r²SCAN+SOC gives a neutral vacant B site (VB) in Ir$_{3}$B$_{2}$ (Fdd2) (30-atom simulation cell) an average DOS within approximately ±0.4 eV of the Fermi level of 0.607 states/eV per atom.
BEEF-vdW predicts that Y5Ga3 (C2/m) has an average DOS within approximately ±0.4 eV of the Fermi level of 1.003 states/eV per atom.
TM predicts that a Ti-for-vanadium substitution ($\mathrm{Ti_{V}}$) in VPd$_{6}$In (P4/mmm) (site fraction 1/4) has an average DOS within approximately ±0.4 eV of the Fermi level of 0.611 states/eV per atom, a spin polarisation in the vicinity of the Fermi level of 17.97 %, a net μ$_{spin}$ per cell of 1.582 Bohr magnetons and a maximum site-projected spin moment of 0.935 Bohr magnetons.
GGA-PBEsol predicts that Pd$_{12}$AuSn$_{3}$ (P4/mmm) has an average DOS within approximately ±0.4 eV of the Fermi level of 0.724 states/eV per atom.
HSEsol+SOC gives W$_{3}$CrB$_{4}$ (P1) an average DOS within approximately ±0.4 eV of the Fermi level of 0.302 states/eV per atom.
HSE predicts that a neutral Cu interstitial in Sr2MnGaO5 (Ima2) (36-atom cell) has an average DOS within approximately ±0.4 eV of the Fermi level of 0.032 states/eV per atom, a spin polarisation in the vicinity of the Fermi level of 100 %, a net μ$_{spin}$ per cell of 17 Bohr magnetons and a maximum site-projected spin moment of 3.769 Bohr magnetons.
HISS predicts that Hf$_{2}$InC (R3m) has an average DOS within approximately ±0.4 eV of the Fermi level of 0.208 states/eV per atom.
GGA-PBEsol gives Ca$_{2}$ZnCu$_{11}$Ge$_{4}$ (I4/mmm) an average DOS within approximately ±0.4 eV of the Fermi level of 0.303 states/eV per atom, a G$_{Hill}$ of 39.81 GPa, a polycrystalline Young's modulus (Hill) of 106.0 GPa, a maximum zone-centre phonon frequency ω$_{max}$ of the modelled cell of 285.6 cm-1 and a Poisson's ratio (Hill) of 0.332.
r²SCAN+SOC gives WMo$_{3}$P$_{6}$As$_{2}$ (Cm) an average DOS within approximately ±0.4 eV of the Fermi level of 0.180 states/eV per atom.
r²SCAN gives a neutral Ca-on-Pt antisite defect (CaPt) in CaMg$_{2}$Pt (Pnma) (32-atom simulation cell) an average DOS within approximately ±0.4 eV of the Fermi level of 0.483 states/eV per atom.
GGA-PBEsol predicts that Fe4Co3Ni (Pmmm) has an average DOS within approximately ±0.4 eV of the Fermi level of 1.014 states/eV per atom, a spin polarisation in the vicinity of the Fermi level of -68.62 % and a maximum site-projected spin moment of 2.697 Bohr magnetons.
HSE gives a neutral Si vacancy in Y2Ir4Ge3Si (P-4m2) (40-atom cell) an average DOS within approximately ±0.4 eV of the Fermi level of 0.403 states/eV per atom.
GGA-PBEsol predicts that a Cd-for-Zn substitution (CdZn) (site 3 of 3) in Sr$_{2}$Pd$_{4}$Zn$_{5}$ (Fmmm) (site fraction 1/15) has an average DOS within approximately ±0.4 eV of the Fermi level of 0.360 states/eV per atom.
GGA-PBEsol gives Ge$_{2}$Sn$_{3}$C$_{3}$ (Pm) an average DOS within approximately ±0.4 eV of the Fermi level of 0.108 states/eV per atom.
r²SCAN gives a neutral vacant Co site (VCo) (14-fold site) in MnCo$_{3}$Ga$_{2}$ (Cmmm) (24-atom simulation cell) an average DOS within approximately ±0.4 eV of the Fermi level of 0.595 states/eV per atom, a spin polarisation in the vicinity of the Fermi level of -8.55 %, a net μ$_{spin}$ per cell of 23.12 Bohr magnetons and a maximum site-projected spin moment of 3.532 Bohr magnetons.
DFT-LDA predicts that a neutral Zn-on-Bi antisite defect (ZnBi) in Sc$_{6}$ZnBi$_{2}$ (P-62m) (27-atom simulation cell) has an average DOS within approximately ±0.4 eV of the Fermi level of 1.459 states/eV per atom.